a-InGaO (In:Ga = 1:1), O atom (bonded to 2 In and 1 Ga; 3.16 Å from the defect) at an O vacancy (charge +2; the missing O was bonded to 4 In; nearest metals In at 2.1 Å, In at 2.2 Å, In at 2.2 Å, In at 2.2 Å and Ga at 3.4 Å)
functional: LAK on r²SCAN geometries
remark: such values missed their lab check; a learned potential made the glass
quadrupole coupling C_Q of ¹⁷O: 5.06 MHz

amorphous phase of In-Ga-Zn-O with 1:4:1 cation stoichiometry, O atom (bonded to 2 Ga and 1 Zn at 1.82 to 2.08 Å), quenched sample no. 8, free of defects
functional: r²SCAN with semicore states
remark: such values missed their lab check; a learned potential made the glass; the sign means little, as η is near 1
quadrupole coupling C_Q of ¹⁷O: 3.82 MHz

amorphous In-Ga oxide (In:Ga = 1:2), O atom (bonded to 1 In and 2 Ga; 2.61 Å from the defect) at interstitial H (charge -1; as H on metal; nearest metals Ga at 1.7 Å, In at 2.1 Å, Ga at 2.5 Å, Ga at 3.1 Å and Ga at 3.4 Å)
functional: DFT-r2SCAN
remark: such values missed their lab check; a learned potential made the glass; usually not the lowest form at this charge
quadrupole coupling C_Q of ¹⁷O: 5.24 MHz
field-gradient asymmetry η: 0.71

amorphous phase of In-Ga-Zn-O with 2:1:3 cation stoichiometry, O atom (bonded to 3 In and 1 Zn; 3.75 Å from the defect) at an O vacancy (charge +2; the missing O was bonded to 2 In and 2 Zn; nearest metals Zn at 2.1 Å, In at 2.3 Å, In at 2.3 Å, Zn at 2.4 Å and Zn at 3.5 Å)
functional: DFT-r2SCAN
remark: such values missed their lab check; a learned potential made the glass
quadrupole coupling C_Q of ¹⁷O: -2.44 MHz
field-gradient asymmetry η: 0.89